First-principles data

Within LDA, a sheet of SnBiSbTe4 (R3m) (2 layers) is found to have a cleavage energy of 0.33 J/m².